Computed values

Fe3Pd2Pt2 in C2/m was studied in r2SCAN meta-GGA, where its spontaneous magnetization equals 1.27 T and its spin polarization at the Fermi level equals -58 %.
Within r2SCAN+rVV10, Rb2HoBiSe4 in P2/m is found to have a splitting of the top two valence bands of 0.28 eV.